Calculated properties

InGaZnO4 in a low-density amorphous state at 5.24 g/cm³, H atom (neighbours Zn at 1.66 Å (which has 3 O), In at 1.97 Å (4 O); nearest O at 2.55 and 2.59 Å) at an O vacancy holding one H (charge 0; as H on metal; the missing O was bonded to 1 Ga and 2 Zn; nearest metals Ga at 1.7 Å, Zn at 1.8 Å, Zn at 1.8 Å, In at 3.1 Å and Zn at 3.5 Å); DFT (r2SCAN) (remark: a learned potential made the glass; it may ionize in a larger cell; this form is never the stable one in HSE06); net s spin on the atom (in its PAW sphere) 0.026 electrons